DFT results

When the (0 1 0) CuCsAs surface (C2/m) (6.2 Å film) is calculated with vdW-DF-cx, the electron affinity is 3.0 eV.